Calculated properties

r²SCAN+rVV10 predicts that the reaction Mn* + 2 Cl* + 2 PEt3(g) → Mn vacancy + MnCl2(PEt3)2(g) at a top Mn atom (originally bonded to 5 Cl) on (10-14) MnCl2 (in-plane supercell area: 1.58 nm2) (remark: not checked against measurements) has an overall reaction energy, normalized per atom removed of 0.32 eV.

r²SCAN+rVV10 predicts that the etch step HBr(g) → Br (held as an anion, near the surface but with no covalent bond to it) + H (on 1 O) (HBr splitting its H-Br bond, starting over In and O) on hydroxylated bixbyite In2O3(111), with 3.4 bridging OH per nm² (1.78 nm² cell) (remark: charges from the smooth valence density) has a combined Bader charge of the atoms originally in the gas phase, with the products still adsorbed of -0.07 e.

HSE06 on r²SCAN+rVV10 geometries predicts that wurtzite Zn0.67Mg0.33O with lanthanum substituted on 4.17% of cation sites and a compensating cation-vacancy concentration of 2.08% of cation sites (stress-free, one Zn29Mg16La2O48 SQS, homogeneous ferroelectric reversal along the path through the layered-hexagonal nonpolar reference) has a theoretical band-gap energy (at the transition state) of 3.4 eV.

DD-PBE0 on HSE06 geometries predicts that Ru in an interstitial position in α-alumina in R-3c (charge -1, spin 1/2, about C1 symmetry, nucleus: Al with 6 O at 1.80 to 1.99 Å, 4.55 Å from the atom with the most spin) (remark: this charge is never the stable one) has a ²⁷Al quadrupolar coupling constant of -5.02 MHz and an integrated spin magnetization in the atom's Voronoi volume of 0.007 electrons.

r²SCAN+rVV10 with HSE06 band edges gives B on Sb's site in BiSbTe3 in P2/m (an ordered alloy, in the growth that favours it most, with chemical potentials relative to the elements of 0 eV for B and -0.33 eV for Sb) (remark: an unsure finite-size correction; not checked against measurements) a formation energy E_f of the defect with charge 0 for a Fermi level at the top of the valence band of 1.65 eV and a defect formation energy with E_F halfway between the VBM and CBM of 1.65 eV.

r²SCAN-D4/SMD//B3LYP-D4 with no outer waters predicts that the aqueous half-reaction [As(C6H4O2)(OH)4]⁻ + 2 H⁺ + 2 e⁻ ⇌ [AsO(C6H4O2)]⁻ + 3 H2O (ligand, in any protonation state: catecholate) (remark: the same calculation in ωB97M-V/SMD missed its lab check; the method's mean absolute error on like measurements is 0.26 V) has a standard redox potential (vs. SHE) of 0.34 V.

r²SCAN+rVV10 gives a surface Ti atom (bonded to 5 O, and to F of the adsorbate; 0.5 Å below the adsorbate-free surface's top heavy atom; one of 2 alike) beside reacted NF3 (split into NO (with O from the slab, with no bond to the surface) and 3 × F (on Ti)) on bare anatase TiO2(101) (coverage 0.86 per nm²) (remark: other products may be lower) a minimum Ti–O bond length of 1.82 Å, a Ti-O bond length (max) of 2.11 Å and a Ti–F(ads) bond length of 1.81 Å.

r²SCAN+rVV10 predicts that an unsupported 6-cation-layer (001) slab cleaved from ferroelectric o-ZrO2 (Pca21) (c as the polar axis, 1×2 supercell of area 53 Å², positive and negative faces capped with 2 OH⁻ and 2 H⁺ respectively, 1 Zr replaced by Sn in the cation layer nearest the positive face) (remark: not checked against measurements; sensitive to the arrangement of H) has a change in vacuum-level discontinuity on dopant incorporation (surface with positive polarization charge minus surface with negative polarization charge) of 0.01 eV.